Calculations on an O atom (bonded to 2 In and 1 Ga; 3.87 Å from the defect) at interstitial H (charge -1; as H on metal; nearest metals In at 1.7 Å, Ga at 3.1 Å, Ga at 3.5 Å, Zn at 3.7 Å and Ga at 3.7 Å) in low-density amorphous InGaZnO4 (5.24 g/cm³) with LAK on r2SCAN geometries (remark: such values missed their lab check; a learned potential made the glass; usually not the lowest form at this charge) yield an oxygen-17 quadrupolar coupling C_Q of 3.58 MHz.